With r2SCAN with HSE06 band edges, we obtain for nickel at an interstitial site in tetragonal magnesium fluoride (each chemical potential set to the energy per atom of the pure element) (remark: a lower state may be missing; an unsure finite-size correction; not checked against measurements) a ΔHf (EF = E_VBM + Eg/2) of 3.08 eV and a favored charge state for the Fermi level at the gap center of 2 e. With rev-vdW-DF2, we obtain for an ordered monolayer of the carboxylic acid C7H5F9O2 (R-COOH → RCOO* + ½ H2, R = 1H,1H,2H,2H-perfluorohexyl) on bare Ag(111) surface (remark: this kind of calculation missed its lab check) a surface coverage that minimizes the energy per molecule (out of 2.32, 2.78 and 3.47) of 3.47 molecules/nm². With r2SCAN+rVV10, we obtain for layered hexagonal (held flat) ZnO with Ca on 8.33% of the cation sites (clamped to the wurtzite phase's (0001) plane at 0% biaxial strain, one quasi-random Zn44Ca4O48 cell) an effective CN of Zn of 3.2, a mean bond length around Zn of 1.885 Å, an effective CN of Ca of 4.5, a mean bond length around Ca of 2.166 Å, an effective CN of O of 3.1 and a mean bond length around O of 1.894 Å. With rev-vdW-DF2, we obtain for the reaction HCOOH* → HCO* + OH* on Ir(211) precovered with 1.6 acac per nm² (1.82 nm² cell, acac: acetylacetonate) (remark: this method missed its lab check on clean surfaces' barriers; the layer has a lower arrangement that the search missed; counts from the reactant's rearranged layer; the top may be too high, as its layer is in a higher form than the reactant's; the search may have missed a lower arrangement of the layer) a transition-state energy relative to the separately adsorbed products of 1.54 eV. With r²SCAN, we obtain for a niobium substitutional on copper in cubic cuprous oxide (Pn-3m, #224) a Bader charge on Nb for defect charge state q = 0 of 1.57 e, a Bader charge on Nb for defect charge state q = -1 of 1.52 e and a Bader charge on Nb for defect charge state q = -2 of 1.70 e. Calculations on the gas-phase protolysis Pt(CH3O)(CH3)2Cp + CH3OH → Pt(CH3O)2(CH3)Cp + CH4 with PBE0-D3(BJ)//ωB97X-D3(BJ) (remark: the same calculation in ωB97M-V missed its lab check on transition metals' reaction enthalpies) yield a 298 K reaction enthalpy of 32.5 kJ mol⁻¹. With LAK on r2SCAN geometries, we obtain for an O vacancy holding one H (charge 0; with one electron trapped on metals) in In-Ga-Zn oxide (amorphous, 4:1:1 metal atomic ratio) (remark: not checked against measurements; a learned potential made the glass; such forms are almost never the stable ones; most sites may ionize in a larger cell; some sites aren't minima in HSE06; some sites ionize in HSE06; some sites have a separate and much higher structure than the next lower charge's) a standard deviation σ of the entire electron paramagnetic resonance spectrum due to indium, gallium and hydrogen hyperfine splittings, mean of 10 sites of 218.5 mT, a standard deviation σ of the entire electron paramagnetic resonance spectrum due to indium, gallium and hydrogen hyperfine splittings, smallest of 10 sites of 81.6 mT, a maximum standard deviation of the full EPR spectrum due to In, Ga and H hyperfine coupling among 10 sites of 502.7 mT and a SD (1σ) of the rms width of the whole EPR hyperfine pattern (In, Ga and H nuclei, 10 sites) of 138.1 mT. Calculations on fluorine at an interstitial site in 4H-silicon carbide (P63mc, #186) (4H, q = +1, without phonon-carrier scattering, n_def = 1×10²⁰ cm⁻³) with PBEsol (partly with r2SCAN force constants) + T-matrix and Boltzmann transport (remark: the same calculation in r2SCAN missed its lab check on dopants that give free carriers; the defect's scattering is probably a little low; rough, as an atom is too loosely held to be harmonic) yield a mean defect-induced phonon scattering rate at 2 THz of 65 ns⁻¹, a mean defect-induced phonon scattering rate at 3 THz of 0.84 ns⁻¹, a mean defect-induced phonon scattering rate at 4 THz of 3.2 ns⁻¹, a mean defect-induced phonon scattering rate at 6 THz of 59 ns⁻¹, a mean defect-induced phonon scattering rate at 8 THz of 78 ns⁻¹ and a mean defect-induced phonon scattering rate at 12 THz of 56 ns⁻¹.